formula	space group	system	functional	remark	result
gas-phase dissociative electron attachment e⁻ + InMe2(SH) → InMe(SH)⁻ + CH3	-	-	r²SCAN-D4//ωB97X-D3(BJ)	not checked against measurements	thermochemical threshold at 0 K 0.58 eV
the reaction SiHF2* → SiF2* + H* on Si-terminated CoSi2(111)	-	-	harmonic transition-state theory on optB88-vdW//rev-vdW-DF2	the same calculation in rev-vdW-DF2 missed its lab check on barriers	log10 of the forward rate constant in s⁻¹ at 200 °C 8.6; log10 of the forward rate constant in s⁻¹ at 300 °C 9.2; log10 of the forward rate constant in s⁻¹ at 400 °C 9.7; lg(k_rev/s⁻¹) at 300 °C, site-normalised, unit coverages 8.7
initially bare Al(111), after adsorbing 10.9 H per nm²	-	0.83 nm² cell	r²SCAN+rVV10	a rebuilt layer, which a real surface needn't reach	mean net atomic charge (Bader) before modification, surface Al that gains 1 added H neighbors 0.01 e; mean net atomic charge (Bader) after modification, surface Al with 1 added H neighbours 0.41 e; initial mean bond distance to back-bonded Al neighbors, intact bonds, for surface Al that takes up 1 added H 2.834 angstrom; mean Al–Al back-bond length after modification, intact back bonds of surface Al bonded to 1 added H 2.824 angstrom
bixbyite In2O3	Ia-3	Li on In's site, charge 0, on the In site with 6 O at 2.13 to 2.23 Å, atom: O with 1 O at 1.51 Å, 1 Li at 2.10 Å and 2 In at 2.32 to 2.36 Å, 2.1 Å from the defect	r²SCAN ΔSCF	such values missed their lab check	O 1s BE shift vs. pristine crystal 1.80 eV; O 1s initial-state CLS vs. defect-free bulk 1.61 eV; screening contribution to the O 1s binding-energy shift with respect to the pristine crystal 0.19 eV